* tetragonal Nb2CoOsSn2 [I-42d]: r²SCAN shear modulus G 64 GPa, Young's modulus (Y) 169 GPa
* hexagonal La2IrAs2 [P63/mmc]: r2SCAN+rVV10 shear modulus G 35 GPa, Young's modulus (Y) 95 GPa
* orthorhombic ZnGaON [Pmn21]: r²SCAN shear modulus G 64 GPa, Young's modulus (Y) 170 GPa
* tetragonal Pt3In5 [P4/nmm]: r²SCAN shear modulus G 30 GPa, Young's modulus (Y) 83 GPa
* tetragonal Zn3Ge7P6 [P-42m]: r²SCAN shear modulus G 55 GPa, Young's modulus (Y) 133 GPa
* monoclinic GdAs31Te16Se32 [Cm]: r2SCAN+rVV10 shear modulus G 18 GPa, Young's modulus (Y) 43 GPa
* Na2BaTe2 [P-3m1]: r²SCAN shear modulus G 14 GPa, Young's modulus (Y) 36 GPa
* triclinic La3GdW6O24 [P1]: r²SCAN shear modulus G 31 GPa, Young's modulus (Y) 81 GPa
* cubic BaRuGa3 [Pm-3m]: r²SCAN shear modulus G 47 GPa, Young's modulus (Y) 119 GPa
* Mg3Ti2O7 [Cmc21]: r²SCAN shear modulus G 89 GPa, Young's modulus (Y) 228 GPa
* Cs2Ba2TiNb2O10 [Amm2]: r²SCAN shear modulus G 33 GPa, Young's modulus (Y) 83 GPa
* MoP2 [Pnma]: r²SCAN shear modulus G 59 GPa, Young's modulus (Y) 148 GPa
* monoclinic NiAu31Tl15GeAs4P28 [Pm]: r²SCAN shear modulus G 25 GPa, Young's modulus (Y) 67 GPa
* orthorhombic samarium orthoborate [Pnma]: r²SCAN shear modulus G 60 GPa, Young's modulus (Y) 155 GPa
* TiO [P-62m]: r2SCAN+U shear modulus G 134 GPa, Young's modulus (Y) 325 GPa
* Rb2Sb4O11 [C2/m]: r²SCAN shear modulus G 43 GPa, Young's modulus (Y) 109 GPa
* rhombohedral TlZnRhSe3 [R3m]: r²SCAN shear modulus G 29 GPa, Young's modulus (Y) 76 GPa
* rhombohedral Ba7Nb6O21 [R-3m]: r²SCAN shear modulus G 71 GPa, Young's modulus (Y) 182 GPa
* cubic Hf2RuOs [Fm-3m]: r²SCAN shear modulus G 119 GPa, Young's modulus (Y) 303 GPa
* cubic copper oxoselenite [P213]: r2SCAN+U shear modulus G 28 GPa, Young's modulus (Y) 75 GPa
* monoclinic InAlI4 [P21/m]: r2SCAN+rVV10 shear modulus G 5 GPa, Young's modulus (Y) 14 GPa
* rhombohedral Pt8Zn [R-3]: r²SCAN shear modulus G 64 GPa, Young's modulus (Y) 176 GPa
* cubic Hf3NbC4 [Pm-3m]: r²SCAN shear modulus G 207 GPa, Young's modulus (Y) 493 GPa
* monoclinic Ni4TlPb4Bi8 [P21]: r²SCAN shear modulus G 6 GPa, Young's modulus (Y) 16 GPa